Computed values

| Crystal | Symmetry | Case | Theory | Remark | Result |
|---|---|---|---|---|---|
| AlN(0001) with Al on-top site coverages θ(NH2) = 0.75 and θ(NH3) = 0.25 | - | band of the scissor of NH2 bonded to Al (the higher in wavenumber of 2 such; 2 modes per cell), 1.0 nm² cell | GGA-PBEsol | not checked against measurements; the slab has an unscreened polarization field; rough, from few k-points | IR intensity per cell summed over both in-plane directions 44 km/mol |
| Sn-substituted Pca2₁ Hf0.5Zr0.5O2, 18.8% of cation sites | - | stress-free, one quasi-random Hf13Zr13Sn6O64 cell, single domain, axis 1 the long one and 3 along the polarization as counted from fluorite | HSE06 | not checked against measurements | stiffness coefficient C44 89 GPa; stiffness coefficient C55 39 GPa; stiffness coefficient C66 104 GPa |
| Cr in place of Ga at the 180° domain wall on (10-10) in wurtzite GaN | - | the zigzag inversion boundary IDB*, charge 0, one defect per 99 Å² of wall, wall moving held flat | LDA on r2SCAN+rVV10 geometries | not checked against measurements | energy barrier for moving the defect-free domain wall over the same wall area 3.459 eV |
| beryllium–krypton neutral-atom pair in isolation | - | lowest electronic state found, classical scattering by the repulsive part of the potential, by centre-of-mass energy | scalar-relativistic PBE0 | not checked against measurements | σ_m at 100 eV 2.37 Å²; σ_m at 300 eV 1.17 Å²; σ_m at 1000 eV 0.494 Å²; σ_m at 3000 eV 0.187 Å² |
| Al(CH3)3* on Al/Ni-terminated NiAl(110) precovered with 7.5 Cl*/nm² | - | 0.94 nm² cell | r2SCAN+rVV10//rev-vdW-DF2 | a rough estimate, and no saddle | energy barrier for the molecule to penetrate the adlayer, relative to the gas phase -0.05 eV |
| hydroxylated monoclinic HfO2(001), with 7.6 bridging OH per nm² | - | O atom (in C2H3O2; bonded to C, and to Hf of the surface) of reacted acetic acid (split into C2H3O2 (on Hf) and H (on O)), coverage 0.95 per nm² | HSE06 ΔSCF on r2SCAN+rVV10 geometries | its lab check passed, but had no case like this; other products may be lower | E_B(O 1s) (adsorbate-free surface E_vac = 0, calibrated to one experimental line) 536.75 eV; O 1s relative binding energy (substrate line set to zero) 1.44 eV |
| amorphous InGaZnO4 | - | Zn atom (bonded to 4 O; 2.84 Å from the defect) at an O vacancy (charge 0; the missing O was bonded to 1 In, 1 Ga and 2 Zn; nearest metals In at 1.7 Å, Ga at 1.7 Å, Zn at 2.4 Å, Zn at 2.8 Å and In at 3.6 Å) | r²SCAN | such values missed their lab check; a learned potential made the glass | ⁶⁷Zn quadrupolar coupling constant C_Q 27.1 MHz; quadrupolar asymmetry 0.79 |
| NiSi | Pnma | Ru on Si's site | RPBE | not checked against measurements | relative formation energy of Ru (most stable site = 0) under extreme Ni-rich conditions, at which a native defect forms at no energy cost 1.32 eV; relative formation energy of Ru (most stable site = 0) under extreme Si-rich conditions, at which a native defect forms at no energy cost 5.07 eV; defect formation energy relative to the lowest-energy Ru site, with chemical potentials halfway between their extremes 3.19 eV |
| pre-reaction complex for the gas-phase abstraction reaction WF6 + CH3 → WF5 + CH3F | - | doublet | ωB97X-D3(BJ) | - | tungsten–fluorine distance for the bond that the reaction cleaves 1.83 Å; Mayer bond order (MBO) of the W–F bond cleaved during the reaction 1.09; separation of the carbon and fluorine atoms between which the reaction forms a bond 3.30 Å; carbon-fluorine bond order from Mayer analysis for the bond that the reaction forms 0.00 |
| P42/nmc HfO2 containing 6.25 cation% La, 3.12 cation% Ce and compensating vacancies on 1.56% of O sites | - | stress-free, one quasi-random Hf29La2CeO63 cell | r2SCAN+rVV10 | this method missed its lab check; the tetragonal cell is distorted, and is tetragonal only on average | tr(ε^S)/3 (static, relative) 28.9; lowest principal static dielectric constant at constant strain 25.0; intermediate principal value of the clamped static dielectric tensor 26.8; largest principal low-frequency dielectric constant, clamped (fixed strain) 35.1 |
| gas-phase reaction Ru(acac)2(CO)2 → Ru(acac)2(CO) + CO | - | acac: acetylacetonato | PBE0-D3(BJ) | - | Ru-C bond length to the leaving ligand in the reactant 1.863 Å; sum of Wiberg-Mayer bond orders to the leaving ligand 1.06; inverse compliance constant of the breaking bond 314 N/m; Bader charge of the leaving ligand in the reactant -0.11 e; vertical electronic dissociation energy (unrelaxed fragments) 228 kJ mol⁻¹ |
| Si(100)-(2×1):H with one H on each dimer atom | - | etch step (*Si)SiF3 + HCl(g) → *SiH + SiClF3(g) (HCl breaking the last Si-Si back bond; once the site has reacted with 2 HF), 1.18 nm² cell | HSE06-D3(BJ)//r2SCAN+rVV10 | not checked against measurements; other bonds change too; the product probably lies well above its usual form | reaction energy from the separated reactants to the separated products 0.10 eV |
| the Σ21 (541)[-111] symmetric tilt grain boundary in fcc Ir | - | - | GGA-PBEsol | not checked against measurements; the work of separation may be too high; may not be converged | work of separation of the interface 4.72 J m-2 |
| gaseous Mo(MeCp)⁺ | - | triplet, cation of: (methylcyclopentadienyl)molybdenum | B2GP-PLYP-D3(BJ)//ωB97X-D3(BJ) | - | relative electronic energy of the quintet state (triplet = 0) 0.34 eV |
| Ta3B2 | P4/mbm, No. 127 | r2SCAN structure | HSE06 + Boltzmann transport with a constant relaxation time | the same calculation in r2SCAN missed its lab check on Hall coefficients for a constant mean free path | weak-field ordinary Hall coefficient at 295 K with the magnetic field along the a axis 1.64 ×10⁻¹⁰ m³/C; low-field ordinary Hall coeff. (295 K, B ∥ c, n-type negative) 5.19 ×10⁻¹⁰ m³/C; ordinary ⟨R_H⟩ (295 K, B → 0, orientation average) 2.83 ×10⁻¹⁰ m³/C |
| OH-terminated amorphous Ta2O5 (4.7 OH nm⁻²) | - | full inhibitor layer of butanethiol (bound by BuSH + OH* → C4H9S* + H2O), 1.27 nm² cell, 3.1 molecules per nm² | rev-vdW-DF2//r2SCAN+rVV10 | r2SCAN+rVV10 missed its lab check on layers' densities and losses; one patch of a glass that a learned potential made; the full layer is unfavourable at 200 °C and 100 Pa; the slab has a lower form | layer-averaged reaction energy per molecule -0.04 eV; ΔE_r of re-attaching the weakest-held molecule -0.16 eV |
| HfF4(100) with one added HfF4 unit | - | ligand transfer F* + AlCl(CH3)2 → CH3* + AlFCl(CH3), which hands CH3 to the added Hf atom (originally bonded to 6 F), 1.52 nm² cell | r2SCAN+rVV10 | - | ZPE correction to E_a (from the adsorbed state) 0.02 eV; zero-point energy correction to the transition-state energy, relative to the separated reactants 0.08 eV; ΔZPE of adsorption before reaction 0.07 eV; ΔE_ZPE for the reaction, from isolated reactants to isolated products -0.02 eV |
| diffusion of the Co self-interstitial along the Σ3 (112)[1-10] symmetric tilt grain boundary in fluorite CoSi2 | - | - | GGA-PBEsol | not checked against measurements; a path might leave an antisite behind | ΔE_m ([11-1]) 3.11 eV |
| SiClN(CH3)2 on Si-terminated tetragonal WSi2(112) | - | - | rev-vdW-DF2 | this method missed its lab check | formation energy with gas-phase CH4, NH3, SiH4, HCl and H2 molecules as reference -0.57 eV |
| baddeleyite (ZrO2) | - | F_i, net spin 1 μB at charge 0 and 0 μB at charge -1, in a metastable form at charge -1 | r²SCAN | such energies were too low in their lab check | E_em^vert (e⁻ capture, initial q = 0) 1.50 eV |
| ordered Hf0.5Zr0.5O2 | Pc, No. 7 | N_i, polar orthorhombic phase, Hf and Zr in alternate (001) planes, charge -2, spin 1/2, about C1 symmetry, nucleus: N with 1 O at 2.05 Å, 2 Zr at 2.11 to 2.27 Å and 2 Hf at 2.11 to 2.46 Å, part of the defect and with the most spin | HSE06 | this charge is never the stable one | a_iso(¹⁴N) 19.6 MHz; nitrogen-14 anisotropic hyperfine parameter (A∥ − a)/2 31.5 MHz; C_Q(¹⁴N) 4.70 MHz; η_EFG 0.12; atomic spin population (Voronoi partitioning) 0.646 electrons; PAW-sphere s spin population of the atom 0.015 electrons |
| an adlayer of MeCp on Rh(211) | - | 1.07 nm² cell | RPBE//rev-vdW-DF2 | not checked against measurements; a forced packing, past saturation | adlayer formation energy per adsorbate at 3.7/nm², with gaseous CH4 and H2 as reference states 7.64 eV; adlayer formation energy per adsorbate at 4.7/nm², with gaseous CH4 and H2 as reference states 8.04 eV; adlayer formation energy per adsorbate at 5.6/nm², with gaseous CH4 and H2 as reference states 8.50 eV |
| AlAu | P21/m, No. 11 | vacancy-mediated Au self-diffusion jump, 3.1 Å jump with fractional vector -0.12, 0, -0.48, from the 2e Au site whose nearest neighbor is Al at 2.61 Å to the 2e Au site whose nearest neighbor is Al at 2.59 Å, cell with β = 92° | LAK + a wind-force scattering model | the same calculation in r2SCAN missed its lab check | electron-wind parameter K = ρZ_wind for I ∥ jump vector, counted negative when the wind drives the atom along the electron flow -43 micro-ohm cm |
| amorphous phase of In-Ga-Zn-O with 1:1:2 cation stoichiometry | - | Ga atom (bonded to 4 O; 3.82 Å from the defect) at interstitial H (charge +1; as a hydroxyl; nearest metals Zn at 2.6 Å, In at 2.6 Å, In at 2.8 Å, Zn at 2.8 Å and Ga at 3.0 Å) | HSE06 on r2SCAN geometries | such values missed their lab check; a learned potential made the glass; the sign means little, as η is near 1 | nuclear quadrupole coupling constant C_Q of ⁷¹Ga -15.7 MHz |
| gas-phase reaction TiH(NMe2)3 → Ti(NMe2)3 + H | - | - | PBE0-D3(BJ) | not checked against measurements | bond dissociation enthalpy (BDE) at 298 K 271.0 kJ mol⁻¹; entropy change of the reaction at 298 K and 1 bar 119 J/(mol K) |
| amorphous phase of In-Ga-Zn-O with 2:2:1 cation stoichiometry | - | O atom (bonded to 2 In and 1 Ga; 3.99 Å from the defect) at interstitial H (charge -1; as H on metal; nearest metals Zn at 1.6 Å, In at 2.0 Å, In at 3.3 Å, Ga at 3.4 Å and In at 3.6 Å) | HSE06 on r2SCAN geometries | such values missed their lab check; a learned potential made the glass; usually not the lowest form at this charge; includes a lasting rearrangement of the glass; the sign means little, as η is near 1 | C_Q(¹⁷O) 4.09 MHz |
| gas-phase reaction SiCl4 + NH3 → SiCl3(NH2) + HCl | - | - | transition-state theory on PBE0-D3(BJ) | not checked against measurements; the barrier from the reactants' complex may be much higher | log10 of the pseudo-first-order rate constant in s⁻¹ at 100 Pa of co-reactant and 200 °C -4.3; log10 of the pseudo-first-order rate constant in s⁻¹ at 100 Pa of co-reactant and 300 °C -3.1; log10 of the pseudo-first-order rate constant in s⁻¹ at 100 Pa of co-reactant and 400 °C -2.2 |
| BiAuLi2 | F-43m, No. 216 | r2SCAN structure | HSE06 | the lattice has imaginary phonons at 295 K in one or more functionals | specific Sharvin conductance, (001) plane 0.179 ×10¹⁵ S/m²; specific Sharvin conductance, (110) plane 0.166 ×10¹⁵ S/m²; specific Sharvin conductance, (111) plane 0.164 ×10¹⁵ S/m² |
| the reaction H2* → 2 H* on Al-terminated γ-TiAl(110) | - | - | rev-vdW-DF2 | a lower path, on which other bonds change too, may exist | length of the breaking H-H bond at the TS 0.99 Å; rigid-slab imaginary frequency at the first-order saddle point, given as a positive number 870 cm⁻¹; net Bader charge of the adsorbate at the transition state -0.59 e; ZPE difference between transition state and initial state -0.04 eV |
| gas-phase reaction Y(NEt2)3 + NH3 → Y(NH2)(NEt2)2 + HNEt2 | - | - | transition-state theory on r2SCAN-D4//PBE0-D3(BJ) | not checked against measurements; the saddle lies below the separated products; the reactants first form a complex; the barrier from the reactants' complex may be much higher; at the collision or kT/h limit | log10 of the pseudo-first-order rate constant in s⁻¹ at 100 Pa of co-reactant and 400 °C 6.9 |
| clean ruthenium (0001) surface | - | reaction HfI4 → HfI3* + I* at a full inhibitor layer of (dimethylamino)trimethylsilane (bound by SiMe3(NMe2) → SiC5H14N* + ½ H2; 1.9 per nm²), 1.57 nm² cell, gas at 10 Pa | transition-state theory on r2SCAN+rVV10 | not checked against measurements; from a constrained structure, not a true saddle; other bonds change too; the inhibitors move aside, over an unknown barrier; the top may be a constrained point on the way into the layer; with estimated vibrations | log10 of the net turnover frequency in s⁻¹ at 150 °C, neglecting competing reactions 3.8; log10 of the net turnover frequency in s⁻¹ at 250 °C, neglecting competing reactions 3.3; log10 of the net turnover frequency in s⁻¹ at 350 °C, neglecting competing reactions 2.7 |
| gaseous TaHCl2⁻ | - | quartet, anion of: dichlorohydridotantalum | B2GP-PLYP-D3(BJ)//ωB97X-D3(BJ) | a ground state's spin is unsure | E_el(doublet) − E_el(quartet) 0.05 eV |